Calculated properties

formula & symmetry & case & functional & remark & result \\
\hline
diamond cubic Si & Fd-3m & C on Si's site next to In on Si's site, net spin 1 μB at charge 0 and 0 μB at charge -1 & HSE06 hybrid DFT & depends on the cell's size; such energies were too low in their lab check & vertical optical emission energy, conduction band to defect, charge 0 before capture 0.98 eV; optical ionization energy (vertical) for hole detrapping from charge 0 0.16 eV \\
amorphous indium-gallium oxide (1:5 In:Ga) & - & O atom (bonded to 3 Ga; 2.63 Å from the defect) at an O vacancy with one H 3.2 Å away (charge -1; as H on metal; the missing O was bonded to 3 Ga; the metals nearest to the vacant site are Ga at 1.6 Å, In at 1.8 Å, Ga at 2.1 Å, Ga at 3.1 Å and Ga at 3.4 Å) & r2SCAN meta-GGA & such values missed their lab check; a learned potential made the glass; metals trap two of the electrons, and in HSE06 such forms are almost never as stable as charge +1 & ¹⁷O QCC (C_Q) 5.88 MHz; asymmetry η$_Q$ of the quadrupole coupling tensor 0.43 \\
AlN & - & molybdenum incorporated on the aluminum sublattice, charge +1, spin 1, about C3v symmetry, nucleus: Mo with 4 N at 1.96 to 2.06 Å, part of the defect and with the most spin & HSE06 hybrid DFT & not checked against measurements & quadrupole coupling constant e²qQ/h of ⁹⁵Mo 0.03 MHz \\
bcc Mo Σ9 (221)[1$\bar{1}$0] symmetric tilt grain boundary, B diffusion & - & - & r2SCAN meta-GGA & this method missed its lab check & [1$\bar{1}$0] diffusion activation energy, migration plus any defect formation 1.53 eV; [11$\bar{4}$] diffusion activation energy, migration plus any defect formation 2.25 eV; activation energy in the easiest direction minus the bulk value 0.24 eV; activation energy in the easiest direction minus the bulk value, plus the segregation energy -2.70 eV \\
regular silicon–oxygen bond near the interface of SiO$_2$ on the polar faces of 4H-SiC (model 3) & - & 0.2 Å into the amorphous SiO2 from interface 1, the Si face, (0001), of 4H-SiC against SiO2, total charge 0, reaction: Si-O + H2O → Si-OH + H-O & r²SCAN+rVV10 & one path at one site in one model; not checked against measurements & reaction energy, ΔE -0.17 eV \\
cristobalite-like GeSe$_2$ & I$\bar{4}$2d & potassium in an interstitial position & DD-RSH-CAM & - & r$_{min}$(K–Se), charge state q = +1 2.89 angstrom \\
gas-phase dissociative ionization e⁻ + YCl3(NMe3) → YCl2(NMe3)⁺ + Cl + 2 e⁻ & - & - & B2GP-PLYP-D3(BJ)//ωB97X-D3(BJ) & not checked against measurements & thermodynamic energy threshold E$_{thr}$ at 0 K 11.11 eV \\
H-terminated Si$_{0.5}$Ge$_{0.5}$(100)-(2×1) with one H per dimer atom & - & etch step (*Ge)(*Si)(*SiH)GeH + HCl(g) → (*Ge)(*Si)GeHCl + *SiH2 (HCl breaking the Ge-Si dimer bond), Ge site, starting neighbours H 1.54 Å, Si 2.40 Å, Si 2.46 Å, Ge 2.44 Å, the 2.46 Å bond breaks, 1.22 nm² surface cell & rev-vdW-DF2//r²SCAN+rVV10 & r2SCAN+rVV10 missed its lab check on barriers; a lower path may exist; one random arrangement of the alloy & barrier height ΔE‡ above the adsorbed pre-reaction complex 1.35 eV; E(TS) − E(separated reactants) 1.14 eV; reverse barrier 1.82 eV; largest energy rise from any state to a later one on the reaction profile (overall barrier) 1.35 eV \\
HfZrO4 & Pc & Ag on Hf's site, net spin 1 μB at charge 0 and 0 μB at charge -1 & HISS & this method missed its lab check & transition level ε(0/-) measured from the VBM 1.59 eV; transition level ε(0/-) measured down from the CBM 4.90 eV \\
single Y adatom on the Zn(0001) surface & - & - & DFT (PBEsol) & the same calculation in r2SCAN+rVV10 missed its lab check on metal adatoms & E$_b$ of the adatom relative to the free atom (negative = bound) -3.437 eV \\
amorphous indium-gallium oxide (2:1 In:Ga) & - & O atom (bonded to 4 In at 2.15 to 2.32 Å), undefected host, quenched structure no. 8 & LAK on r²SCAN geometries & such values missed their lab check; a learned potential made the glass & ¹⁷O QCC (C_Q) -2.74 MHz \\
ZnO & - & nickel incorporated on the zinc sublattice, charge 0, spin 1, about Cs symmetry, nucleus: O with 1 Ni at 1.97 Å and 3 Zn at 1.97 to 1.98 Å, 1.97 Å from the atom with the most spin & DD-PBE0 on HSE06 geometries & - & ¹⁷O isotropic hyperfine coupling constant -18.9 MHz; ¹⁷O dipolar hyperfine coupling T (A∥ = a$_{iso}$ + 2T) -5.13 MHz; ¹⁷O quadrupole coupling constant -0.33 MHz; spin density integrated over the atom's Voronoi cell 0.055 electrons \\
amorphous phase of In-Ga-Zn-O with 5:1:6 cation stoichiometry & - & In atom (bonded to 5 O at 2.07 to 2.28 Å), undefected host, quenched structure no. 6 & LAK on r²SCAN geometries & such values missed their lab check, which had only other elements; a learned potential made the glass & ¹¹⁵In NQCC (C_Q) 280 MHz \\
monoclinic HfO2 & P21/c & Lu on Hf's site next to Y on Hf's site, charge -1, spin 1/2, about C1 symmetry, nucleus: O with 1 Hf at 2.10 Å, 1 Lu at 2.24 Å and 1 Y at 2.34 Å, with the most spin & r²SCAN on HSE06 geometries & this charge is never the stable one; in a test radical the isotropic part was over 25% off the all-electron value & ¹⁷O isotropic hyperfine coupling constant -81.1 MHz; ¹⁷O dipolar hyperfine coupling T (A∥ = a$_{iso}$ + 2T) -105 MHz \\
β-Ga$_2$O$_3$ & - & carbon–germanium complex (C$_\text{O}$–Ge$_\text{Ga}$), charge 0, spin 1/2, on the Ga site with 4 O at a mean 1.84 Å and the O site with 3 Ga at a mean 1.87 Å, about C1 symmetry, nucleus: O with 3 Ga at 1.85 to 1.94 Å, 2.75 Å from the atom with the most spin & DD-PBE0 on HSE06 geometries & - & ¹⁷O isotropic hyperfine coupling constant -28.8 MHz; ¹⁷O dipolar hyperfine coupling T (A∥ = a$_{iso}$ + 2T) -7.49 MHz; ¹⁷O quadrupole coupling constant 6.41 MHz; spin density integrated over the atom's Voronoi cell 0.050 electrons \\
hydroxylated monoclinic-phase ZrO$_2$ ($\bar{1}$11), bridging OH site density 4.5 per nm² & - & reaction O-H* + AlMe2Cl → O-AlMeCl* + CH4 (first ligand exchange), 1.33 nm² surface cell & rev-vdW-DF2//r²SCAN+rVV10 & r2SCAN+rVV10 missed its lab check on barriers; a lower path may exist & ΔE‡ (from the adsorbed state) 0.75 eV \\
transition state for the gas-phase abstraction reaction Ga(C$_2$H$_5$)$_3$ + O → Ga(CH$_3$CH)(C$_2$H$_5$)$_2$ + OH & - & triplet PES & ωB97X-D3(BJ) & - & r_C–H (breaking bond) 1.29 angstrom; MBO of the breaking C–H bond 0.54; incipient O–H bond distance 1.22 angstrom; MBO(O···H) for the bond being formed 0.43 \\
clean Ti(0001) & - & O atom (bonded to 3 Ti of the surface; one of 2 alike) of reacted RuO4 (split into ORu (on Ti) and 3 × O (on Ti)), coverage = 0.84/nm2 & PBEsol ΔSCF on r²SCAN+rVV10 geometries & not checked against measurements; other products may be lower & BE(O 1s) + Φ(adsorbate-free surface) − BE(O 1s, O bonded to Ru in RuO$_4$ gas) -4.32 eV \\
MgAl2O4 spinel & Fd-3m & Ta on Al's site, in the growth that favours it most, with chemical potentials relative to the elements of 0 eV for Ta and -1.71 eV for Al & r²SCAN with HSE06 band edges & not checked against measurements & formation energy E$_f$ of the defect with charge +2 for a Fermi level at the top of the valence band -6.45 eV; formation energy E$_f$ of the defect with charge +1 for a Fermi level at the top of the valence band -2.27 eV; formation energy E$_f$ of the defect with charge 0 for a Fermi level at the top of the valence band 2.97 eV; formation energy E$_f$ of the defect with charge -1 for a Fermi level at the top of the valence band 9.15 eV; formation energy E$_f$ of the defect with charge -2 for a Fermi level at the top of the valence band 16.92 eV; formation energy with the Fermi level at midgap 0.73 eV \\
zircon-type HfSiO$_4$ & - & copper incorporated on the hafnium sublattice, charge +1, spin 2, about C1 symmetry, nucleus: O with 1 Si at 1.64 Å, 1 Cu at 1.93 Å and 1 Hf at 2.16 Å, 1.93 Å from the atom with the most spin & PBEsol on HSE06 geometries & a lower, rearranged state exists & ¹⁷O isotropic hyperfine coupling constant -10.7 MHz; ¹⁷O dipolar hyperfine coupling T (A∥ = a$_{iso}$ + 2T) -11.2 MHz; ¹⁷O quadrupole coupling constant 5.62 MHz; spin density integrated over the atom's Voronoi cell 0.269 electrons \\
zinc-blende ZnSe & F-43m & Al on Zn's site next to N on Se's site, charge 0, C3v symmetry, local vibrational mode: the highest of 4, shared by the defect's Al and N & r2SCAN meta-GGA & - & isotopic shift in harmonic frequency on replacing the defect's ¹⁴N with ¹⁵N -17.2 cm^-1 \\
ordered In$_{0.75}$Al$_{0.25}$As & P$\bar{4}$3m & lead incorporated on the aluminum sublattice, atomically ordered alloy & DD-RSH-CAM & a further charge may be stable; this method missed its lab check & highest stable defect charge state 1 e; lowest stable charge state q 0.00 e \\
amorphous Ta$_2$O$_5$ surface with OH at an areal density of 4.7 nm⁻² & - & Hf atom (in C8H26HfN4; bonded to 4 N, and to 2 O of the surface) of reacted Hf(NMe2)4 (turned into C8H26HfN4 (with H2 from the slab, on O)), coverage = 0.79/nm2 & PBEsol ΔSCF on r²SCAN+rVV10 geometries & its lab check passed, but had no case like this; one small patch, and a learned potential made the glass; the surface is metastable, as it has a lower form; its calibration, in a metal, may not carry over; other products may be lower; less sure for a transition metal in a compound & Hf 4f7/2 core-level binding energy (CLBE, from the surface's pre-adsorption vacuum level, aligned to one measured peak) 20.60 eV \\
A-La$_2$O$_3$ & - & hafnium–strontium complex (Hf$_\text{La}$–Sr$_\text{La}$), 0 charge state, on the oxygen site with 4 lanthanum neighbors between 2.37 and 2.45 Å & r2SCAN meta-GGA & - & Bader partial charge q on one oxygen atom lying 1.3 Å from the defect center -1.39 e; Bader partial charge q on one oxygen atom lying 2.2 Å from the defect center -1.38 e; Bader partial charge q on one oxygen atom lying 2.3 Å from the defect center -1.35 e; Bader partial charge q on one lanthanum atom lying 2.3 Å from the defect center 2.08 e; Bader partial charge q on one oxygen atom lying 2.8 Å from the defect center -1.38 e; average partial charge from Bader analysis of 2 oxygen atoms 3.1 Å away from the defect center -1.40 e \\